DFT results

orthorhombic KCuZrSe₃ in #63 was studied in HSE06 hybrid DFT, where its net spin moment equals 0.0 μ_B/atom. Within r2SCAN meta-GGA, SrAlIO6 in P312 is found to have a net spin moment of 0.0 μ_B/atom.